Simulation summary

| formula | symmetry | case | functional | softest optical mode frequency at q = 0 (negative if unstable) [cm^-1] |
|---|---|---|---|---|
| orthorhombic Cu2SiS3 | Cmc21 | -1% (001) biaxial strain | HSE06 | 66.87 |
| W2TaSi2C5 | P3m1 | - | SevenNet-l3i5 (machine-learned potential) | 39.46 |
| trigonal CaBi2O6 | P-31m | +1% equibiaxial strain in (0001), other strain components zero | PBEsol | 73.82 |
| cubic LaRhTe | F-43m | - | PET-OMAD-S (machine-learned potential) | 85.06 |